Simulation summary

| crystal | space group | system | functional | remark | result |
|---|---|---|---|---|---|
| cubic yttria | - | complex of Ca incorporated on the Y sublattice and Ca incorporated on the Y sublattice, in its lowest form at each charge | DD-r2SCAN | the pair may not be bound; not checked against measurements | transition level ε(0/-2) measured from the VBM 1.71 eV; linear pressure coefficient of ε(0/-2) − E_VBM -1 meV/GPa; d[E_C − ε(0/-2)]/dP 30 meV/GPa |
| zinc-blende gallium(III) arsenide | - | complex of an As-on-Ga antisite and Mg incorporated on the Ga sublattice, in its lowest form at each charge | DD-r2SCAN | - | transition level ε(+1/0) measured from the VBM 0.65 eV; linear pressure coefficient of ε(+1/0) − E_VBM 16 meV/GPa; d[E_C − ε(+1/0)]/dP 98 meV/GPa |
| In4AsP3 | No. 215 | interstitial Ag atom, an ordered alloy | HSE06 + a hydrogenic model with r2SCAN's band mass | a lower state may be missing; less sure for a partly filled d or f shell; this method missed its lab check | transition level ε(+1/0) measured from the VBM 1.15 eV; donor ionization energy (+1/0) 0.00 eV |
| 4H-silicon carbide | - | complex of Cl incorporated on the C sublattice and N incorporated on the C sublattice, in its lowest form at each charge | DFT (r2SCAN) | not checked against measurements | transition level ε(+2/+1) measured from the VBM 1.74 eV; linear pressure coefficient of ε(+2/+1) − E_VBM 4 meV/GPa; d[E_C − ε(+2/+1)]/dP -2 meV/GPa |
| wurtzite AlN | P63mc | Ga on Al's site next to a vacancy of N, net spin 0 μB at charge -1 and 1 μB at charge -2, in a metastable form at charge -1 | hybrid DFT (HSE06) | - | transition level ε(-1/-2) measured from the VBM 5.17 eV; transition level ε(-1/-2) measured down from the CBM 0.42 eV |
| diamond cubic silicon | - | complex of a Ga substitutional and an interstitial Ni atom, net spin 1 μB at charge 0 and 0 μB at charge -1 | HISS | this method missed its lab check | acceptor ionization energy (0/-1) 0.96 eV; transition level ε(0/-1) measured down from the CBM 0.46 eV |
| B4C (boron carbide) | No. 8 | interstitial Ag atom | r2SCAN with HSE06 band edges | a lower state may be missing; less sure for a partly filled d or f shell; a charge may not be stable; the host's gap may be too narrow; the guest may have taken a host atom's site | transition level ε(-1/-2) measured from the VBM 3.35 eV; transition level ε(-1/-2) measured down from the CBM 0.45 eV; transition level ε(-2/-3) measured from the VBM 3.35 eV; transition level ε(-2/-3) measured down from the CBM 0.45 eV |
| zinc-blende ZnSe | No. 216 | As incorporated on the Se sublattice, net spin 0 μB at charge +1 and 1 μB at charge 0 | DD-r2SCAN | - | transition level ε(+1/0) measured from the VBM 0.24 eV; donor ionization energy (+1/0) 2.57 eV |